Computed values

r2SCAN+rVV10 run on K2TeI2Cl4 in I4/m, no. 87 finished: mean Bader basin volume V_Bader of K = 22.9 Å^3, mean Bader basin volume V_Bader of Te = 18.8 Å^3, mean Bader basin volume V_Bader of I = 49.5 Å^3, mean Bader basin volume V_Bader of Cl = 33.2 Å^3
DFT (r2SCAN) run on La3Pt3Al8 intermetallic in C2/m, no. 12 finished: mean Bader basin volume V_Bader of La = 21.5 Å^3, mean Bader basin volume V_Bader of Pt = 34.4 Å^3, mean Bader basin volume V_Bader of Al = 13.6 Å^3
DFT (r2SCAN) run on CaYAuZn intermetallic in P4mm, no. 99 finished: mean Bader basin volume V_Bader of Ca = 14.9 Å^3, mean Bader basin volume V_Bader of Y = 16.3 Å^3, mean Bader basin volume V_Bader of Au = 33.1 Å^3, mean Bader basin volume V_Bader of Zn = 29.4 Å^3
DFT (r2SCAN) run on AgAu2In2 in Pmmn finished: mean Bader basin volume V_Bader of Ag = 19.1 Å^3, mean Bader basin volume V_Bader of Au = 23.1 Å^3, mean Bader basin volume V_Bader of In = 20.1 Å^3
DFT (r2SCAN) run on YMgHg2 intermetallic in Fm-3m, no. 225 finished: mean Bader basin volume V_Bader of Y = 16.1 Å^3, mean Bader basin volume V_Bader of Mg = 7.2 Å^3, mean Bader basin volume V_Bader of Hg = 33.6 Å^3
DFT (r2SCAN) run on Ba2PdAl2 in R-3m finished: mean Bader basin volume V_Bader of Ba = 47.3 Å^3, mean Bader basin volume V_Bader of Pd = 35.5 Å^3, mean Bader basin volume V_Bader of Al = 18.2 Å^3
DFT (r2SCAN) run on LiTh2Si2 in P4/mbm finished: mean Bader basin volume V_Bader of Li = 3.9 Å^3, mean Bader basin volume V_Bader of Th = 29.2 Å^3, mean Bader basin volume V_Bader of Si = 27.5 Å^3
DFT (r2SCAN) run on La3Co2Ga2 intermetallic in Immm, no. 71 finished: mean Bader basin volume V_Bader of La = 25.4 Å^3, mean Bader basin volume V_Bader of Co = 19.5 Å^3, mean Bader basin volume V_Bader of Ga = 26.7 Å^3
DFT (r2SCAN) run on SrAu6Ge2 (strontium gold germanide) in C2/m, no. 12 finished: mean Bader basin volume V_Bader of Sr = 18.3 Å^3, mean Bader basin volume V_Bader of Au = 22.8 Å^3, mean Bader basin volume V_Bader of Ge = 16.3 Å^3
DFT (r2SCAN) run on paracelsian-type SrGa2Si2O8 finished: mean Bader basin volume V_Bader of Sr = 17.9 Å^3, mean Bader basin volume V_Bader of Ga = 8.7 Å^3, mean Bader basin volume V_Bader of Si = 2.8 Å^3, mean Bader basin volume V_Bader of O = 17.2 Å^3
DFT (r2SCAN) run on Zr3Ru4Al intermetallic in R-3m, no. 166 finished: mean Bader basin volume V_Bader of Zr = 12.5 Å^3, mean Bader basin volume V_Bader of Ru = 21.2 Å^3, mean Bader basin volume V_Bader of Al = 8.3 Å^3
DFT (r2SCAN) run on KMgCoH6 (potassium magnesium cobalt hydride) in P312, no. 149 finished: mean Bader basin volume V_Bader of K = 22.3 Å^3, mean Bader basin volume V_Bader of Mg = 6.0 Å^3, mean Bader basin volume V_Bader of Co = 12.2 Å^3, mean Bader basin volume V_Bader of H = 10.3 Å^3
r2SCAN+U run on Cr3(PO4)2 (chromium(II) orthophosphate) in P21/c, no. 14 finished: mean Bader basin volume V_Bader of Cr = 11.4 Å^3, mean Bader basin volume V_Bader of P = 2.8 Å^3, mean Bader basin volume V_Bader of O = 14.2 Å^3
DFT (r2SCAN) run on Sc3FeRu2 in P4/mmm finished: mean Bader basin volume V_Bader of Sc = 10.5 Å^3, mean Bader basin volume V_Bader of Fe = 20.5 Å^3, mean Bader basin volume V_Bader of Ru = 23.9 Å^3
r2SCAN+rVV10 run on OsBr2Cl8 in C2/m, no. 12 finished: mean Bader basin volume V_Bader of Os = 12.8 Å^3, mean Bader basin volume V_Bader of Br = 30.8 Å^3, mean Bader basin volume V_Bader of Cl = 27.1 Å^3
r2SCAN+U run on Co2Ti3Sb(PO4)6 in P1, no. 1 finished: mean Bader basin volume V_Bader of Co = 10.8 Å^3, mean Bader basin volume V_Bader of Ti = 7.3 Å^3, mean Bader basin volume V_Bader of Sb = 16.3 Å^3, mean Bader basin volume V_Bader of P = 2.8 Å^3, mean Bader basin volume V_Bader of O = 15.1 Å^3
DFT (r2SCAN) run on BaAg2AlF8 in P-1 finished: mean Bader basin volume V_Bader of Ag = 16.1 Å^3, mean Bader basin volume V_Bader of Ba = 23.3 Å^3, mean Bader basin volume V_Bader of Al = 3.0 Å^3, mean Bader basin volume V_Bader of F = 12.8 Å^3
DFT (r2SCAN) run on Cs3As2F9 in P-3m1, no. 164 finished: mean Bader basin volume V_Bader of Cs = 36.8 Å^3, mean Bader basin volume V_Bader of As = 11.3 Å^3, mean Bader basin volume V_Bader of F = 16.5 Å^3
DFT (r2SCAN) run on Ta2Nb8Rh intermetallic in C2/m, no. 12 finished: mean Bader basin volume V_Bader of Ta = 18.7 Å^3, mean Bader basin volume V_Bader of Nb = 16.9 Å^3, mean Bader basin volume V_Bader of Rh = 20.6 Å^3
r2SCAN+U run on LaNiPuO6 (lanthanum nickel plutonium oxide) in P-31c, no. 163 finished: mean Bader basin volume V_Bader of La = 19.3 Å^3, mean Bader basin volume V_Bader of Ni = 8.8 Å^3, mean Bader basin volume V_Bader of Pu = 12.9 Å^3, mean Bader basin volume V_Bader of O = 14.5 Å^3
DFT (r2SCAN) run on LaPtAl2 intermetallic in Cmcm, no. 63 finished: mean Bader basin volume V_Bader of La = 23.7 Å^3, mean Bader basin volume V_Bader of Pt = 36.1 Å^3, mean Bader basin volume V_Bader of Al = 12.9 Å^3
r2SCAN+rVV10 run on Rb7O2BrCl2 in Imm2 finished: mean Bader basin volume V_Bader of Rb = 29.8 Å^3, mean Bader basin volume V_Bader of O = 25.2 Å^3, mean Bader basin volume V_Bader of Br = 46.3 Å^3, mean Bader basin volume V_Bader of Cl = 39.7 Å^3
DFT (r2SCAN) run on Sc3IrC4 (scandium iridium carbide) in Immm, no. 71 finished: mean Bader basin volume V_Bader of Sc = 9.5 Å^3, mean Bader basin volume V_Bader of Ir = 17.3 Å^3, mean Bader basin volume V_Bader of C = 11.8 Å^3
r2SCAN+rVV10 run on C4H9Cl3Sn in P21/m finished: mean Bader basin volume V_Bader of Sn = 17.0 Å^3, mean Bader basin volume V_Bader of C = 9.6 Å^3, mean Bader basin volume V_Bader of H = 6.9 Å^3, mean Bader basin volume V_Bader of Cl = 32.9 Å^3